Calculations on Ir2PtSn3 in P6_3/mcm, #193 with r²SCAN yield a ρ_calc of 13.13 g/cm³, a decomposition energy (negative if stable) of -2 meV/atom, a cohesive energy (E_coh) of 5.34 eV per atom and a density of states at the Fermi level of 0.38 per eV per atom.
Calculations on F7TaTl2 in P2_1/c, #14 with r²SCAN yield a ρ_calc of 6.81 g/cm³, a decomposition energy (negative if stable) of -10 meV/atom and a cohesive energy (E_coh) of 4.80 eV per atom.